At the r²SCAN+rVV10 level, a neutral Br vacancy (VBr) (1-fold site) in Br4Te (C2/c, no. 15) (30-atom cell, Te-rich growth conditions) (remark: doubtful: it includes the strain energy of another functional's geometry) shows an E_f of 0.69 eV.
According to N12-SX, a 2D form of ordered Hf0.4Zr0.6Se2 (C2/m, no. 12) (2-layer) has a calculated smallest direct gap of 1.239 eV.
At the PBEsol level, Li at the In position (LiIn) in NaCl-type InSe (substituted fraction x = 1/16) shows a substitution energy of -1.51 eV.
According to r2SCAN, the (010) facet of IrZnZr2 (P21/m, no. 11) (slab thickness = 4.3 Å) has a mean NN distance of 2.602 angstrom, a height difference between the highest and lowest nuclei in the film of 2.636 angstrom and a smallest interatomic separation of 2.539 angstrom.
At the AM05 level, CuMg3PtY3Zn (P3, no. 143) shows a near-Fermi-level density of states (DOS, window half-width ≈ 0.4 eV) of 0.783 states/eV per atom.
At the vdW-DF2 level, Bi at the Mn position (BiMn) in F2MnSr2Te2 (P-4m2, no. 115) (substituted fraction x = 1/4) (remark: doubtful: it includes the strain energy of another functional's geometry) shows a substitution energy of 2.01 eV.
At the r2SCAN level, a neutral S vacancy (VS) (site 1 of 8) in a sheet of HfS8TiZr2 (simulation box of 36 atoms) shows a vacuum work function of 5.19 eV.
According to PBEsol, the (110) facet of La2NiY (P4mm, no. 99) (slab thickness = 9.8 Å) has a vacuum work function of 2.91 eV.